Simulation summary

La2YAlO6 (P4/mmm) | HSEsol | calculated bandgap energy: 3.2 eV
Hf5SiN8 (#82) | HSE06@PBE | calculated bandgap energy: 2.7 eV
AgH4GaO4 (#10) | PBE+D3(BJ) | calculated bandgap energy: 1.0 eV
RuNiGeSi (#6), -3% biaxial strain in the (001) plane | DFT (LDA) | calculated bandgap energy: 0.0 eV
PtRhAl4 (#123), +3% uniaxial strain along [100] | DFT (LDA) | calculated bandgap energy: 0.0 eV
WSSe, nanosheet | HSE06@PBE | calculated bandgap energy: 2.3 eV
Mg2AgCd (#225), +2% uniaxial strain along [111] | PBE+D4 | calculated bandgap energy: 0.0 eV
Li3Zn2SbO6 (#12) | HSE06@PBE | calculated bandgap energy: 4.7 eV